{"compound": "an adatom of Y on free-standing monolayer InSe", "method": "rev-vdW-DF2", "remark": "a further charge may be stable", "most stable charge with Fermi level in mid gap [e]": 1}
{"compound": "vacancy of Se in free-standing monolayer WSe2 (2H) under 2% biaxial compression", "method": "rev-vdW-DF2", "most stable charge with Fermi level in mid gap [e]": 0.00}
{"compound": "Mn on S's site in free-standing monolayer 2H-WS2", "method": "r2SCAN+rVV10", "most stable charge with Fermi level in mid gap [e]": 0.00}
{"compound": "a vacancy of Sn in free-standing monolayer 1T-SnS2", "method": "dielectric-dependent range-separated hybrid r2SCAN", "remark": "a further charge may be stable; a charge is only barely stable", "most stable charge with Fermi level in mid gap [e]": 0.00, "highest stable charge [e]": 2, "lowest stable charge [e]": -2}
{"compound": "Mo on Pt's site in free-standing monolayer 1T-PtSe2", "method": "rev-vdW-DF2", "most stable charge with Fermi level in mid gap [e]": 0.00}
{"compound": "a vacancy of N in free-standing monolayer ZrNCl (β)", "method": "rev-vdW-DF2", "remark": "a further charge may be stable", "most stable charge with Fermi level in mid gap [e]": 1}
{"compound": "V_Mo vacancy in freestanding 1L-MoS2 (2H phase) at biaxial strain ε = +4% (tensile)", "method": "dielectric-dependent range-separated hybrid r2SCAN", "most stable charge with Fermi level in mid gap [e]": 0.00, "highest stable charge [e]": 1, "lowest stable charge [e]": -1}
{"compound": "an adatom of F on free-standing monolayer SnS (puckered)", "method": "r2SCAN+rVV10", "most stable charge with Fermi level in mid gap [e]": -1}